| compound | symmetry | case | theory | remark | result |
|---|---|---|---|---|---|
| Sc2Ru3Sn | C2/m | - | DFT (PBEsol) | - | mean atomic volume 16 Å^3/atom |
| orthorhombic WVTe4 | Amm2, No. 38 | - | DFT-LDA | - | magnetization M 0.1 μB per atom |
| L21 Co2MnGa | - | biaxially strained by +2% in the (111) plane | DFT (PBEsol) | - | mean atomic volume 12 Å^3/atom |
| Pd10ZnIn | C2/m | - | GAM | - | electronic density of states near the Fermi level (within about 0.4 eV) 1.169 states/eV per atom |
| orthorhombic CdZn3SeTe3 | Amm2, No. 38 | - | r2SCAN+SOC | - | harmonic mean of the directional hole effective masses 0.210 mₑ |
| triclinic MgCd4Se4S | P1, No. 1 | - | DFT (PBEsol) | - | me* 0.10 mₑ |
| orthorhombic Na2PbSb2 | Ibam, No. 72 | - | r2SCAN meta-GGA | - | density 4.737 g/cm^3; ⟨dNN⟩ 3.001 angstrom; lattice parameter a 7.831 angstrom; lattice parameter b 11.97 angstrom; lattice constant c 7.430 angstrom; average nearest-neighbor distance at the 8-coordinate Na site 3.547 angstrom |
| cubic Ir2ZnGe | Fm-3m, No. 225 | - | SOGGA | - | frequency of the lowest Γ-point optical mode (negative values denote imaginary frequencies) 144.9 1/cm |
| orthorhombic MgZn2S3 | Pmn2_1, No. 31 | - | r2SCAN meta-GGA | - | frequency of the lowest Γ-point optical mode (negative values denote imaginary frequencies) 57.24 1/cm; average lattice thermal conductivity at room temperature 14.89 W/(m·K); isotropic average of the lattice thermal conductivity tensor at room temperature in the absence of isotopic disorder 15.51 W/(m·K) |
| monoclinic ZrGe2S2Se4 | C2, No. 5 | - | r2SCAN+rVV10 | doubtful: it relaxed to a cell whose proportions differ from the given one's by over 8% | me* 0.51 mₑ |
| orthorhombic ScIn2N3 | Imm2, No. 44 | - | PET-OMAD-S (machine-learned potential) | - | B0 134 GPa |
| cubic Ga3BN4 | P-43m, No. 215 | - | r2SCAN+D3(BJ) | - | formation energy per atom -0.6 eV atom⁻¹ |
| trigonal In6PAs5 | P3m1, No. 156 | - | HSE06 hybrid DFT | - | theoretical minimum vertical band gap 0.561 eV |
| cubic La3SnO | Pm-3m, No. 221 | - | r2SCAN meta-GGA | without LO-TO splitting | ω_max(Γ) 341 1/cm |
| rhombohedral TlInCl3 | R3, No. 146 | +1.5% equibiaxial strain in (0001), other strain components zero | DD-r2SCANH | - | theoretical bandgap 3.9 eV |
| Mg2CdZnS4 | R3m | - | r2SCAN meta-GGA | - | formation energy per atom -1.2 eV atom⁻¹ |